Simulation summary

| formula | symmetry | case | functional | volume per atom [Å3/atom] |
|---|---|---|---|---|
| Pb2CaB6O12 | R-3 | -0.75% biaxial strain in the (0001) plane | rev-vdW-DF2 | 11.7 |